compound	system	functional	remark	⁶⁹Ga isotropic hyperfine coupling [MHz]	⁶⁹Ga anisotropic hyperfine parameter b (A∥ = a + 2b) [MHz]
GaN	(Va_N + Va_Ga) complex, charge +3, spin 3/2, about Cs symmetry, nucleus: Ga with 4 N at 1.93 to 1.95 Å, 1.94 Å from the atom with the most spin, mean of 2 alike	HSE06 hybrid DFT	a state with opposed spins is lower; the ground state is unsure; the isotropic part lacks core polarization	-33.4	-0.33